crystal & system & functional & remark & result \\
\hline
near-interface O vacancy in Si$_{4}$O$_{5}$N$_{2}$/Si(001) & 4.7 Å into the amorphous Si4O5N2 from interface 1, total charge 0, reaction: among the atoms of Si-Si + H2O, a step that breaks O-H and forms Si-H & RPBE & one path at one site in one model; a more direct path may be much lower; may include a change elsewhere in the stack; not checked against measurements & energy of the transition state with respect to the neutral site plus free H$_{2}$O 0.89 eV \\
a regular In-O bond near the interface of amorphous SiO2 on amorphous InGaZnO4 (model 2) & 0.4 Å into the amorphous SiO2 from interface 1, total charge 0, reaction: In-O + H2O → In-OH + H-O & HISS & one path at one site in one model; the bonds that change differ from those named; an end point may not be fully relaxed; may include a change elsewhere in the stack; not checked against measurements & energy of the transition state with respect to the neutral site plus free H$_{2}$O 2.18 eV; relative energy of the final state (zero: separated neutral site and H$_{2}$O gas molecule) 1.91 eV \\